Relaxed structures from a DFT study of Mn on Al's site at the As core of the perfect 60° dislocation in AlAs (F-43m)

They can include metastable forms and reference structures, such as a clean host or a free molecule. Learned potentials proposed many of the starting structures, and made any amorphous part.

The defect in the dipole's cell (Al287As288Mn, charge -1, net moment 5 μB), relaxed in r2SCAN:
576
Lattice="18.933 -19.7561 -0.9002 22.6942 19.7561 0.4501 0 0 16.0645" pbc="T T T"
As 24.823 -0.432 -0.268
As 23.025 -3.707 -0.016
Al 18.33 -2.871 -0.028
Al 25.332 -2.866 -0.013
As 20.887 -6.993 0.147
Al 23.196 -6.172 0.119
As 16.092 -3.748 0.07
As 30.356 -3.423 0.149
As 20.65 -16.876 0.212
Al 23.026 -16.043 0.207
As 23.206 -13.572 0.23
Al 25.575 -12.784 0.238
As 25.625 -10.284 0.212
Al 20.946 -9.457 0.212
Al 27.968 -9.44 0.246
As 27.973 -6.915 0.177
Al 16.27 -6.188 0.219
Al 30.31 -5.993 0.237
Al 16.133 -16.054 0.272
As 16.291 -13.598 0.33
Al 18.598 -12.751 0.264
As 18.638 -10.292 0.264
As 11.124 -0.625 0.348
Al 14.073 -9.487 0.39
As 14.012 -7.062 0.396
Al 11.626 -2.999 0.421
Al 32.895 -2.762 0.448
As 11.784 -10.303 0.517
Al 9.464 -6.371 0.626
As 40.467 -0.438 0.614
Al 35.965 0.435 0.649
As 7.143 -7.059 0.734
As 33.572 -0.362 0.708
As 9.453 -3.991 0.754
As 36.518 2.854 0.787
Al 5.153 -2.849 0.889
Al 34.492 7.043 0.905
Al 32.189 3.949 0.955
As 32.172 6.348 1.009
As 5.701 -0.441 1.081
Al 1.211 0.445 1.056
Al 8.117 0.35 1.075
As 8.75 2.725 1.118
As 29.927 3.118 1.07
Al 29.846 10.287 1.112
As 11.334 6.047 1.224
Al 27.582 7.084 1.179
As 13.682 9.47 1.239
As 27.544 9.506 1.204
Mn 11.298 3.419 1.276
As 25.329 6.189 1.299
Al 13.636 6.942 1.294
As 20.682 9.448 1.329
Al 16.021 10.283 1.307
Al 22.987 10.29 1.301
As 23.045 12.748 1.332
As 16.092 12.771 1.311
Al 25.351 13.607 1.29
As 16.251 2.846 1.426
Al 25.459 3.744 1.359
As 18.411 6.152 1.366
Al 20.716 6.983 1.357
Al 18.449 13.57 1.352
As 18.653 16.036 1.413
As 25.525 16.058 1.374
Al 21.03 16.884 1.419
As 14.408 -0.523 1.528
As 23.22 2.86 1.459
Al 18.552 3.682 1.454
Al 16.648 0.396 1.626
As 21.36 -0.439 1.715
As 28.265 -0.366 1.727
Al 23.62 0.423 1.7
As 19.519 -3.714 2.003
As 26.621 -3.652 2.038
Al 21.798 -2.877 1.962
Al 30.253 0.919 2
As 24.406 -6.979 2.142
Al 19.708 -6.169 2.147
Al 14.914 -2.901 2.055
Al 28.965 -2.764 2.09
Al 19.544 -16.038 2.23
Al 22.059 -12.746 2.238
As 22.111 -10.276 2.222
Al 24.444 -9.46 2.211
As 17.427 -7.013 2.226
Al 26.731 -6.135 2.164
As 17.211 -16.904 2.269
As 19.727 -13.577 2.266
As 29.12 -10.308 2.278
Al 17.496 -9.462 2.277
As 31.483 -6.884 2.273
Al 15.195 -12.741 2.352
As 15.208 -10.304 2.383
Al 12.866 -6.26 2.42
Al 33.864 -6.136 2.414
As 12.739 -3.846 2.411
Al 10.634 -9.531 2.546
As 34.031 -3.653 2.465
Al 36.467 -2.868 2.526
As 10.606 -7.131 2.609
As 37.019 -0.442 2.647
Al 39.395 0.421 2.632
Al 6.055 -6.211 2.765
Al 8.45 -3.096 2.798
Al 32.653 0.698 2.756
Al 35.518 3.785 2.814
As 6.135 -3.781 2.872
As 33.226 3.066 2.935
As 35.594 6.211 2.894
Al 31.033 7.111 3.038
As 9.015 -0.727 3.082
As 2.281 -0.412 3.061
Al 4.662 0.442 3.094
As 5.206 2.871 3.124
Al 7.648 3.609 3.117
Al 28.776 3.909 3.105
As 30.999 9.517 3.099
As 7.795 6.112 3.15
As 28.742 6.317 3.169
Al 10.177 6.913 3.192
Al 12.508 10.334 3.226
Al 26.413 10.319 3.228
As 12.728 2.712 3.321
As 14.885 6.126 3.316
Al 24.174 7.012 3.312
As 17.195 9.447 3.322
As 24.128 9.462 3.301
Al 19.522 10.27 3.338
As 26.444 12.755 3.282
As 26.61 2.908 3.369
Al 14.999 3.628 3.419
As 21.892 6.162 3.369
Al 17.206 6.964 3.361
As 19.593 12.739 3.357
Al 21.922 13.58 3.351
As 22.126 16.039 3.418
Al 24.465 16.915 3.398
Al 13.16 0.29 3.463
As 19.772 2.86 3.485
Al 22.048 3.704 3.454
As 17.884 -0.441 3.68
As 24.823 -0.432 3.748
Al 20.151 0.413 3.685
Al 27.046 0.495 3.69
As 23.025 -3.707 4
Al 18.328 -2.87 3.988
Al 25.331 -2.866 4.004
Al 23.195 -6.172 4.135
As 16.089 -3.746 4.083
As 20.647 -16.876 4.234
Al 23.021 -16.04 4.23
As 23.206 -13.57 4.247
Al 25.575 -12.783 4.247
As 25.624 -10.283 4.229
Al 20.946 -9.457 4.228
As 20.886 -6.993 4.162
As 27.972 -6.913 4.196
Al 16.269 -6.186 4.233
As 30.356 -3.424 4.166
Al 16.132 -16.053 4.289
As 16.291 -13.598 4.347
Al 18.597 -12.75 4.281
As 18.638 -10.291 4.28
Al 27.965 -9.437 4.265
Al 30.31 -5.994 4.254
Al 14.073 -9.486 4.405
As 14.011 -7.06 4.411
Al 11.625 -3.002 4.437
As 11.122 -0.627 4.355
As 11.784 -10.303 4.533
Al 32.895 -2.762 4.465
Al 9.463 -6.371 4.642
As 40.467 -0.439 4.632
As 33.571 -0.363 4.725
Al 35.964 0.435 4.666
As 7.143 -7.059 4.751
As 9.451 -3.99 4.769
As 36.518 2.854 4.804
Al 5.168 -2.837 4.903
Al 34.491 7.043 4.921
Al 32.188 3.949 4.97
As 32.172 6.348 5.025
As 5.751 -0.428 5.095
Al 8.208 0.344 5.082
Al 1.21 0.445 5.075
As 8.864 2.76 5.13
As 29.926 3.118 5.085
Al 29.847 10.287 5.128
Al 11.402 3.446 5.249
As 11.334 6.006 5.233
Al 27.582 7.084 5.195
As 27.544 9.506 5.22
As 25.33 6.19 5.315
Al 13.663 6.924 5.302
As 20.684 9.45 5.346
As 13.674 9.453 5.253
Al 16.018 10.273 5.322
Al 22.99 10.292 5.317
As 16.088 12.764 5.327
As 23.048 12.751 5.349
Al 25.355 13.612 5.306
Al 25.46 3.744 5.375
As 18.414 6.154 5.381
Al 20.72 6.986 5.373
Al 18.447 13.567 5.368
As 18.652 16.033 5.43
As 25.537 16.064 5.389
Al 21.029 16.883 5.436
As 16.277 2.843 5.457
As 23.22 2.861 5.475
Al 18.573 3.686 5.479
As 14.429 -0.536 5.559
As 21.361 -0.439 5.73
As 28.265 -0.366 5.743
Al 16.666 0.392 5.65
Al 23.621 0.423 5.716
As 19.519 -3.714 6.018
Al 21.798 -2.878 5.978
Al 30.253 0.919 6.014
As 26.621 -3.652 6.055
Al 14.922 -2.916 6.079
Al 28.965 -2.764 6.106
Al 19.543 -16.037 6.248
As 22.11 -10.274 6.239
Al 24.443 -9.461 6.227
As 17.426 -7.012 6.241
As 24.405 -6.979 6.158
Al 19.707 -6.169 6.163
Al 26.731 -6.135 6.182
As 17.21 -16.904 6.286
As 19.727 -13.576 6.282
Al 22.059 -12.744 6.255
As 29.125 -10.328 6.286
Al 17.495 -9.461 6.292
As 31.482 -6.891 6.288
Al 15.194 -12.74 6.368
As 15.208 -10.303 6.399
Al 12.865 -6.261 6.436
Al 33.863 -6.14 6.43
As 12.739 -3.846 6.428
As 34.03 -3.656 6.48
Al 36.466 -2.869 6.542
Al 10.634 -9.531 6.562
As 10.605 -7.13 6.625
Al 39.394 0.421 6.649
As 37.018 -0.443 6.663
Al 6.054 -6.211 6.781
Al 8.449 -3.1 6.814
Al 32.652 0.698 6.772
Al 35.516 3.785 6.83
As 6.134 -3.779 6.889
As 35.593 6.211 6.91
As 33.224 3.066 6.951
As 9.017 -0.729 7.115
As 2.295 -0.411 7.073
Al 4.682 0.441 7.099
As 5.242 2.871 7.126
Al 7.689 3.619 7.138
Al 28.777 3.909 7.121
Al 31.034 7.111 7.054
As 30.999 9.517 7.115
As 7.792 6.116 7.166
As 28.742 6.317 7.185
Al 10.171 6.892 7.224
Al 12.509 10.327 7.243
Al 26.414 10.319 7.244
As 12.67 2.732 7.318
As 14.886 6.127 7.338
Al 24.175 7.013 7.328
As 17.193 9.445 7.339
As 24.129 9.463 7.317
As 26.444 12.756 7.299
As 26.612 2.908 7.384
Al 14.997 3.637 7.415
As 21.894 6.162 7.385
Al 17.214 6.963 7.378
Al 19.522 10.269 7.354
As 19.593 12.738 7.373
Al 21.923 13.58 7.366
As 22.13 16.039 7.433
Al 24.47 16.917 7.411
Al 13.138 0.271 7.457
As 19.781 2.859 7.507
Al 22.055 3.705 7.473
As 17.892 -0.443 7.702
Al 20.158 0.412 7.704
Al 27.047 0.495 7.706
As 24.824 -0.432 7.763
As 23.026 -3.708 8.015
Al 18.334 -2.874 8.006
Al 25.331 -2.865 8.019
As 16.094 -3.75 8.105
As 20.661 -16.875 8.244
Al 23.042 -16.043 8.238
As 25.624 -10.285 8.244
Al 20.944 -9.456 8.244
As 20.886 -6.993 8.178
As 27.973 -6.923 8.209
Al 23.195 -6.173 8.151
As 30.355 -3.427 8.181
Al 16.128 -16.052 8.304
As 23.208 -13.572 8.261
Al 25.574 -12.783 8.271
Al 18.596 -12.749 8.296
As 18.637 -10.291 8.295
Al 27.968 -9.45 8.279
Al 16.271 -6.191 8.251
Al 30.31 -5.998 8.269
As 16.29 -13.597 8.362
Al 14.073 -9.486 8.422
As 14.012 -7.06 8.428
As 11.12 -0.632 8.385
As 11.784 -10.302 8.549
Al 11.627 -3.009 8.456
Al 32.894 -2.764 8.481
As 40.473 -0.439 8.646
Al 9.463 -6.371 8.658
As 33.57 -0.364 8.741
Al 35.963 0.435 8.681
As 7.143 -7.058 8.767
As 9.451 -3.99 8.787
As 36.515 2.854 8.819
Al 5.167 -2.839 8.922
Al 34.491 7.044 8.938
Al 32.188 3.95 8.987
As 32.172 6.348 9.041
As 5.745 -0.427 9.115
Al 8.194 0.34 9.112
Al 1.218 0.445 9.086
As 29.926 3.118 9.102
Al 29.847 10.288 9.144
As 8.855 2.758 9.163
Al 27.583 7.085 9.211
As 27.545 9.506 9.236
Al 11.367 3.458 9.287
As 11.332 6.009 9.261
As 25.331 6.19 9.331
Al 13.664 6.925 9.329
As 13.673 9.452 9.272
Al 16.018 10.272 9.34
Al 22.989 10.292 9.333
As 16.088 12.762 9.343
Al 25.354 13.611 9.323
Al 25.464 3.745 9.391
As 18.413 6.152 9.399
Al 20.72 6.984 9.39
As 20.683 9.448 9.362
As 23.048 12.75 9.365
Al 18.447 13.566 9.384
As 18.653 16.033 9.445
As 25.537 16.064 9.406
As 16.257 2.842 9.463
As 23.226 2.86 9.492
Al 18.562 3.684 9.489
Al 21.031 16.883 9.45
As 14.419 -0.527 9.563
As 21.366 -0.441 9.748
Al 16.662 0.39 9.663
Al 23.625 0.423 9.733
As 28.265 -0.366 9.759
As 19.524 -3.716 10.035
Al 21.801 -2.879 9.995
Al 30.253 0.919 10.032
As 26.621 -3.653 10.068
Al 14.918 -2.913 10.092
Al 28.965 -2.765 10.121
Al 24.442 -9.461 10.244
As 24.405 -6.979 10.173
Al 19.71 -6.171 10.179
Al 26.731 -6.135 10.193
As 17.209 -16.904 10.297
Al 19.542 -16.037 10.255
As 19.726 -13.576 10.296
Al 22.059 -12.744 10.27
As 22.11 -10.274 10.253
As 29.124 -10.328 10.305
Al 17.497 -9.464 10.309
As 17.429 -7.017 10.257
As 31.482 -6.891 10.305
Al 15.195 -12.742 10.384
As 15.208 -10.304 10.415
Al 33.863 -6.14 10.446
As 12.74 -3.846 10.448
Al 12.867 -6.262 10.454
As 34.03 -3.656 10.496
Al 10.635 -9.53 10.578
As 10.606 -7.13 10.642
Al 36.466 -2.869 10.557
As 37.019 -0.443 10.677
Al 39.394 0.421 10.66
Al 6.054 -6.211 10.798
Al 8.449 -3.1 10.834
Al 32.653 0.699 10.788
Al 35.517 3.785 10.847
As 6.134 -3.779 10.907
As 35.593 6.211 10.926
As 33.225 3.066 10.968
As 9.012 -0.729 11.141
As 2.292 -0.411 11.089
Al 4.678 0.441 11.121
As 5.239 2.871 11.146
Al 28.778 3.909 11.139
Al 31.034 7.112 11.071
As 30.999 9.518 11.132
Al 7.685 3.619 11.179
As 7.791 6.116 11.188
As 28.742 6.317 11.202
As 12.665 2.731 11.319
Al 10.169 6.892 11.261
Al 24.175 7.012 11.344
As 24.129 9.463 11.333
Al 12.509 10.327 11.264
Al 26.414 10.319 11.26
As 26.443 12.755 11.315
As 26.612 2.908 11.402
Al 14.992 3.635 11.434
As 14.884 6.126 11.36
As 21.893 6.162 11.402
Al 17.213 6.963 11.397
As 17.193 9.444 11.356
Al 19.521 10.269 11.371
As 19.592 12.737 11.389
Al 21.922 13.58 11.382
As 22.129 16.039 11.449
Al 24.469 16.916 11.428
Al 13.138 0.269 11.474
As 19.779 2.859 11.514
Al 22.054 3.705 11.485
As 17.892 -0.444 11.714
Al 20.157 0.411 11.716
Al 27.048 0.494 11.723
As 24.825 -0.433 11.781
As 23.026 -3.708 12.032
Al 18.334 -2.875 12.02
Al 25.333 -2.867 12.036
As 16.096 -3.755 12.114
Al 23.018 -16.04 12.246
As 20.887 -6.994 12.195
As 27.972 -6.914 12.222
Al 23.196 -6.173 12.168
As 30.356 -3.424 12.197
As 20.645 -16.876 12.254
Al 16.132 -16.053 12.319
As 23.205 -13.569 12.276
Al 18.597 -12.751 12.312
Al 25.574 -12.781 12.295
As 18.638 -10.292 12.313
As 25.623 -10.282 12.26
Al 20.946 -9.458 12.261
Al 27.965 -9.437 12.293
Al 16.272 -6.194 12.265
Al 30.31 -5.994 12.285
As 16.291 -13.598 12.378
Al 14.074 -9.489 12.437
As 14.013 -7.064 12.443
As 11.119 -0.63 12.403
Al 11.626 -3.008 12.477
Al 32.895 -2.762 12.496
As 11.784 -10.303 12.565
Al 9.463 -6.371 12.675
As 40.466 -0.439 12.66
Al 35.965 0.435 12.696
As 7.142 -7.059 12.783
As 9.45 -3.99 12.806
As 33.571 -0.363 12.756
As 36.518 2.854 12.835
Al 5.165 -2.838 12.939
Al 32.188 3.95 13.004
Al 34.491 7.043 12.954
As 5.742 -0.428 13.133
Al 8.194 0.343 13.141
Al 1.209 0.445 13.099
As 29.927 3.118 13.119
As 32.172 6.348 13.058
As 8.856 2.759 13.192
Al 27.583 7.084 13.227
Al 29.847 10.287 13.16
Al 11.393 3.445 13.326
As 11.331 6.006 13.288
As 25.33 6.189 13.347
As 13.673 9.453 13.29
As 27.544 9.506 13.252
Al 22.989 10.292 13.349
Al 25.354 13.611 13.339
Al 25.46 3.744 13.407
As 18.413 6.153 13.416
Al 13.66 6.924 13.353
Al 20.719 6.985 13.406
As 20.683 9.449 13.378
Al 16.017 10.272 13.358
As 16.088 12.763 13.359
As 23.047 12.75 13.381
Al 18.446 13.566 13.4
As 25.535 16.063 13.422
As 16.27 2.843 13.47
As 23.221 2.86 13.508
Al 18.567 3.684 13.499
As 18.651 16.033 13.461
Al 21.028 16.883 13.466
As 14.426 -0.542 13.571
Al 16.659 0.391 13.674
Al 23.622 0.423 13.749
As 21.362 -0.439 13.764
As 28.265 -0.366 13.776
Al 21.799 -2.878 14.011
Al 30.254 0.92 14.048
As 19.521 -3.715 14.052
As 26.622 -3.652 14.086
Al 14.922 -2.919 14.102
Al 28.965 -2.764 14.138
As 24.406 -6.979 14.19
Al 19.709 -6.17 14.196
Al 26.732 -6.135 14.212
As 17.211 -16.904 14.315
Al 19.544 -16.038 14.275
As 19.727 -13.577 14.313
Al 22.059 -12.746 14.287
As 22.111 -10.276 14.271
As 29.12 -10.308 14.311
Al 17.496 -9.463 14.326
Al 24.444 -9.46 14.261
As 17.428 -7.014 14.275
As 31.482 -6.884 14.32
Al 15.195 -12.742 14.4
As 15.209 -10.304 14.432
Al 12.867 -6.265 14.468
Al 33.864 -6.136 14.462
As 12.743 -3.852 14.463
As 34.031 -3.653 14.512
Al 10.634 -9.532 14.594
Al 36.467 -2.868 14.574
As 10.606 -7.132 14.657
As 37.019 -0.442 14.694
Al 39.395 0.421 14.678
Al 6.053 -6.212 14.814
Al 32.654 0.698 14.804
As 6.131 -3.782 14.923
Al 8.445 -3.097 14.852
Al 35.518 3.785 14.862
As 35.594 6.211 14.942
As 33.226 3.066 14.984
As 2.278 -0.412 15.103
Al 4.657 0.442 15.129
As 5.201 2.871 15.147
Al 31.033 7.111 15.087
As 30.999 9.517 15.148
As 9.008 -0.73 15.168
Al 7.637 3.611 15.194
Al 28.777 3.909 15.155
As 7.794 6.114 15.202
As 28.742 6.317 15.218
As 12.696 2.721 15.325
Al 10.176 6.914 15.291
As 24.128 9.462 15.349
Al 12.507 10.335 15.28
Al 26.413 10.318 15.276
As 26.442 12.754 15.331
As 26.611 2.908 15.418
Al 14.979 3.627 15.43
As 14.882 6.126 15.379
As 21.892 6.161 15.418
Al 17.205 6.962 15.413
Al 24.174 7.012 15.36
As 17.194 9.446 15.372
Al 19.521 10.269 15.387
As 19.592 12.738 15.405
Al 21.921 13.58 15.398
Al 24.464 16.915 15.443
Al 13.133 0.291 15.46
As 19.773 2.86 15.534
Al 22.048 3.704 15.503
As 22.125 16.039 15.465
As 17.885 -0.441 15.73
Al 20.151 0.413 15.733
Al 27.046 0.495 15.739
